We ran rev-vdW-DF2//r2SCAN+rVV10 on the reaction SiH2Cl2(g) + Cl* → H* + SiHCl3(g) (exchange with a surface group; the two bonds swap partners) at a surface Ge atom on Ge(111):Cl (lateral cell area of 1.25 nm²) (remark: not checked against measurements) and found that its ΔE‡ (from the adsorbed state) is 1.77 eV, its transition-state energy relative to the separated reactants is 1.55 eV, its reverse reaction barrier relative to the adsorbed product state is 2.09 eV and its E_a,overall incl. desorption (largest energy increase from any state to a later one) is 1.77 eV.